Simulation summary

According to RPBE//rev-vdW-DF2, W(s) formation from W(CO)6(g) and 6 NH3(g) with 6 HCN(g) and 6 H2O(g) as by-products (remark: this method missed its lab check, putting depositions too far uphill) has a reaction energy without zero-point or thermal corrections of 7.30 eV, a Gibbs free energy of reaction at 200 °C and 1 bar partial pressure of each gas of 3.26 eV, a Gibbs free energy of reaction at 300 °C and 1 bar partial pressure of each gas of 2.52 eV and a Gibbs free energy of reaction at 400 °C and 1 bar partial pressure of each gas of 1.78 eV.

According to r²SCAN+rVV10, the etch step (*NH)2(*O)Si(OH) + HF(g) + H2O(g) → (*NH)(*O)SiF(OH) + *NH2 + H2O(g) (HF breaking the Si-N back bond, with H2O as the proton's relay) on amorphous Si2N2O surface with 1.7 NH2/nm², 3.4 OH/nm² and 3.4 NH/nm² (Si site with initial bond lengths Si-O 1.62, 1.66 Å and Si-N 1.70, 1.73 Å, breaking the 1.73 Å bond, 1.18 nm² cell) (remark: one patch of a glass that a learned potential made; one site of one small amorphous model; the surface is metastable, as it has a lower form) has a zero-point energy correction to the barrier relative to the adsorbed reactant of 0.03 eV and a ΔE_ZPE (coadsorption of both molecules, before reaction) of 0.12 eV.

At the r²SCAN+rVV10 level, a substrate-free film of 2 cation layers cut parallel to (0001) from a wurtzite-type AlN crystal (P63mc) ((2×2) surface cell, OH⁻ on the positive face and H⁺ on the negative face, 3 of each added per 33 Å²) (remark: not checked against measurements; it may have no barrier to the lower form; sensitive to the arrangement of H; only metastable; the k-mesh can miss a band edge) shows an IP of the P+ surface of 6.38 eV, an ionization potential (IP) of the negative polar face of 4.25 eV, an electron affinity of the positive polar surface of 3.02 eV, an Eea (negatively polarised face) of 0.90 eV and a calculated band gap Eg (counting any surface states) of 3.35 eV.

According to LAK on r²SCAN geometries, an In atom (bonded to 6 O; 3.87 Å from the defect) at interstitial H (charge -1; as H on metal; nearest metals In at 1.9 Å, In at 2.0 Å, In at 2.7 Å, In at 2.9 Å and In at 3.5 Å) in amorphous indium gallium zinc oxide with an atomic ratio of In:Ga:Zn = 4:1:1 (remark: such values missed their lab check, which had only other elements; a learned potential made the glass; usually not the lowest form at this charge) has a ¹¹⁵In C_Q of -209 MHz.

At the HISS level, a substitutional Au impurity at the Ga site in gallium arsenide (M_tot = 2 μ_B at q = 0, M_tot = 1 μ_B at q = -1) (remark: the spin is unsure; such barriers missed their lab check, and real ones can be far lower) shows a Marcus barrier for conduction-band electron capture by the 0 charge state of 2.19 eV and a Marcus-theory energy barrier to hole capture, initial charge -1 of 0.23 eV.

According to r²SCAN, an O atom (bonded to 1 In and 2 Ga; 2.46 Å from the defect) at an O vacancy holding one H (charge -1; as H on metal; the missing O was bonded to 1 In and 2 Ga; nearest metals Ga at 1.4 Å, Ga at 1.6 Å, In at 2.4 Å, Ga at 2.8 Å and Ga at 3.4 Å) in amorphous In-Ga oxide (In:Ga = 1:5) (remark: not checked against measurements; a learned potential made the glass; metals trap two of the electrons, and in HSE06 such forms are almost never as stable as charge +1; without the cell's charged background, about 0.2 eV higher per unit of positive charge; with the core hole its sign may differ) has an initial-state O 1s core-level binding energy shift relative to the O average in the defect-free film of -0.59 eV and an O 1s BE shift (initial state only, same atom, defective minus pristine) of -0.13 eV.

At the r²SCAN ΔSCF on r²SCAN+rVV10 geometries level, an N atom (bonded to 2 C and Hf, and to Ti of the surface; one of 3 alike) of intact adsorbed Hf(NEtMe)4 on bare TiN(100) (coverage 0.56 per nm²) (remark: not checked against measurements; the hole is probably overscreened in this small cell) shows a core-level N 1s binding-energy shift (relative to N bonded to 2 C and Hf in gaseous Hf(NEtMe)4, after adding the adsorbate-free surface's work function) of -0.86 eV and a final-state (screening) part of the N 1s shift (relative to N bonded to 2 C and Hf in gaseous Hf(NEtMe)4, after adding the adsorbate-free surface's work function) of -1.81 eV.

At the binary-encounter-Bethe (BEB) theory on G0W0 levels//ωB97X-D3(BJ) level, gaseous Nb(OH)2 (name: dihydroxoniobium) (remark: not checked against measurements) shows an electron-impact total ionization cross section (TICS) at 8 eV of 0.260 Å², an electron-impact total ionization cross section (TICS) at 10 eV of 1.05 Å², an electron-impact total ionization cross section (TICS) at 12 eV of 1.78 Å², an electron-impact total ionization cross section (TICS) at 15 eV of 3.25 Å², an electron-impact total ionization cross section (TICS) at 20 eV of 5.36 Å² and an electron-impact total ionization cross section (TICS) at 30 eV of 7.94 Å².

At the HSE06 level, a substitutional Ru impurity at the Al site in Ga7AlAs8 (F-43m, No. 216) (chemically ordered alloy) shows a ZPL of the conduction-band-to-defect transition (initial charge state +1) of 0.81 eV.

At the r²SCAN+rVV10 level, the Ni(111)/wz-Al0.86Sc0.14N(0001)/Ni(111) heterostructure under short-circuit conditions (single-domain ordered alloy film of 8 cation planes, less abundant cation in zigzag chains, atomically sharp contacts to fcc nickel strained to the film, first plane at the interface P points away from) (remark: not checked against measurements) shows an out-of-plane component of the cation–anion relative polar displacement for cation layer 1 of 0.55 Å, an out-of-plane component of the cation–anion relative polar displacement for cation layer 2 of 0.56 Å, an out-of-plane component of the cation–anion relative polar displacement for cation layer 3 of 0.56 Å, an out-of-plane component of the cation–anion relative polar displacement for cation layer 4 of 0.56 Å, an out-of-plane component of the cation–anion relative polar displacement for cation layer 5 of 0.56 Å and an out-of-plane component of the cation–anion relative polar displacement for cation layer 6 of 0.56 Å.

At the r²SCAN with HSE06 band edges level, Ce on Hf's site in HfZrO4 (P21) (an ordered alloy) (remark: less sure for a partly filled d or f shell; the host's gap may be too narrow; not checked against measurements) shows a (-/0) defect level above the top of the valence band of 3.70 eV and a (-/0) defect level below the bottom of the conduction band of 2.00 eV.

According to PBEsol, the solute Mg on the (111) surface of Cu (Fm-3m) (unreconstructed, with the B step (close-packed, with a triangular microfacet), on the vicinal (332) surface with terraces 11.7 Å wide, one Mg per 7.6 Å of step, with Mg in place of a top-layer Cu atom in the terrace's middle) (remark: converged only to about 0.04 eV) has a work function change relative to the clean surface of -0.14 eV.

According to HSE06 on r²SCAN geometries, a Zn atom (bonded to 4 O at 1.91 to 2.04 Å) in amorphous In-Ga-Zn oxide (In:Ga:Zn = 2:3:1) (defect-free, quenched sample 4) (remark: such values missed their lab check; a learned potential made the glass) has a ⁶⁷Zn quadrupole coupling constant (C_Q) of 20.6 MHz.

According to DD-PBE0 on r²SCAN+rVV10 geometries, rocksalt CaO with 8 Ca replaced by Sr in a supercell of 16 formula units (single stress-free SQS cell, P1) (remark: not checked against measurements) has a calculated band gap Eg of 5.78 eV.

According to PBEsol ΔSCF on r²SCAN+rVV10 geometries, an N atom (in C4H12N2Zr; bonded to 2 C and Zr) of the adsorbed product of the step O-H* + O-Zr(NMe2)3* → (O)2Zr(NMe2)2* + HNMe2 (earlier: Zr(NMe2)4 binds at O-H and loses NMe2 as HNMe2) on hydroxylated m-HfO2(-111) slab with 2.3 singly coordinated and 2.3 bridge-bonded OH groups per nm² of surface (θ = 0.76 nm⁻²) (remark: not checked against measurements; the product may have lower forms) has a N 1s binding energy shift with respect to N bound to 2 C and one Zr in gas-phase TDMAZr of -0.25 eV.

According to r²SCAN ΔSCF on r²SCAN+rVV10 geometries, a C atom (in C11H10Co2O5; bonded to 2 C and 2 Co) of the adsorbed product of the step CCTBA → CO* + C11H10Co2O5* (CCTBA dissociates at its Co-C bond) on clean α-Al2O3(0001) (θ = 0.73 nm⁻²) (remark: not checked against measurements; the product may have lower forms) has a core-level C 1s binding-energy shift (relative to C bonded to 2 C and 2 Co in gaseous CCTBA) of -0.68 eV, an initial-state part of the C 1s shift (relative to C bonded to 2 C and 2 Co in gaseous CCTBA) of 0.12 eV and a final-state (screening) part of the C 1s shift (relative to C bonded to 2 C and 2 Co in gaseous CCTBA) of -0.80 eV.

At the r²SCAN+rVV10 + harmonic transition-state theory on rescaled rev-vdW-DF2 geometries and vibrations level, subsurface H migration toward the (10-11) surface of Ru (weakest-bound adatom at 15.1 H/nm² coverage (10 per cell), other adatoms staying on the surface, most stable site within 2.15 Å below the surface → most stable surface site, tunneling neglected) (remark: not checked against measurements; the saddle leads to a state with another adatom moved) shows a log₁₀ rate constant (s⁻¹) at 200 °C of 7.5, a log₁₀ rate constant (s⁻¹) at 300 °C of 8.5 and a log₁₀ rate constant (s⁻¹) at 400 °C of 9.2.

At the DD-r²SCAN level, a substitutional Mg impurity at the In site in bixbyite indium oxide (6-fold O-coordinated In site, mean distance 2.19 Å, total magnetic moment 2 μB for q = +1 and 1 μB for q = 0) (remark: the same atoms are lower as another defect; such barriers missed their lab check, and real ones can be far lower) shows an Eb,n (classical, CC diagram, q = +1 before capture) of 0.55 eV.

According to r²SCAN-D4/SMD//B3LYP-D4, the solution-phase reaction H2O2 + Si(OH)3(OGeF3) → GeF3(OOH) + Si(OH)4 (solvent: water) (undissociated solutes at 1 mol L⁻¹ in pure water, no explicit solvent molecules) (remark: checked against only a few measurements) has a ΔG_rxn at 25 °C of 21.3 kJ mol⁻¹.

According to r²SCAN ΔSCF on r²SCAN+rVV10 geometries, a C atom (in C2H6Ga; bonded to 3 H and Ga; one of 2 alike) of the adsorbed product of the step O-H* + GaMe3 → O-GaMe2* + CH4 on hydroxylated wurtzite ZnO(10-10), with 3.0 terminal OH, 3.0 bridging OH and 3.0 H2O per nm² of surface (θ = 0.75 nm⁻²) (remark: not checked against measurements; the product may have lower forms) has a C 1s core-level shift relative to C bonded to 3 H and Ga in gas-phase GaMe3 of -1.08 eV, an initial-state term of the C 1s core-level shift versus C with 3 H and Ga neighbours in GaMe3 vapour of -0.12 eV and a final-state (screening) contribution to the C 1s core-level shift relative to C bonded to 3 H and Ga in gaseous GaMe3 of -0.96 eV.

According to r²SCAN, the C interstitial near the SiO2/4H-SiC(1-100) interface (6.2 Å from interface 2 inside 4H-SiC, 1 C + 2 Si bonds in charge state +2, 4 Si bonds in charge state -2) (remark: one site in one model; its depth differs with its charge; the same calculation in HSE06 missed its lab check) has a disproportionation energy U_eff for 2 D^q → D^(q+1) + D^(q−1), q = 0 of 0.88 eV.

At the rev-vdW-DF2 level, an ordered monolayer of the carboxylic acid C12H22O2 (R-COOH → RCOO* + ½ H2, R = undec-10-enyl) on bare Pt(111) (3.75 molecules per nm², 1 per cell) shows a total number of gauche linkages in the tails of 0 per cell, a number of adsorbate–surface bonds averaged over the molecules of 2 per molecule and an average O(molecule)–Pt(surface) bond distance of 2.12 Å.

At the r²SCAN level, the recoil ejection of Mo from the surface of Mo(110)-(2×1)-O, 0.5 ML O in threefold hollow sites (kick along the outward normal to Mo, 10 Mo-Mo and 2 Mo-O bonds to the surface, 1.12 Å below the highest atom, 1.12 nm² cell at 0 K) (remark: this method missed its lab check on differences between elements' cohesive energies) shows a neutral Mo removal energy at frozen geometry of 9.10 eV.

According to r²SCAN+rVV10, a bilayer of GaSe-type Ga2SeTe (Te-Ga-Ga-Se from the bottom) on ZrSe2 midway between AbC AbbA and AbC BccB stacking (stacking written from the bottom layer up, anion sites capitalized, lattice mismatch fully accommodated by strain) (remark: not checked against measurements; rough, as the gap is nearly or fully closed) has an energy relative to AbC AbbA stacking of 20.95 meV per unit cell, a perpendicular distance between facing atomic planes of neighbouring layers of 3.457 Å and a ΔV (top vacuum − bottom vacuum) of -219.3 mV.